Calculated properties

CsHg2InBr4 in P1 by r2SCAN+rVV10 => minimum indium–bromine bond distance d_min 2.51 Å, shortest Hg–Hg distance 3.46 Å, minimum cesium–bromine bond distance d_min 3.71 Å
KFeGaF6 in C2/c by r2SCAN+U => Θ_CW -0.19 K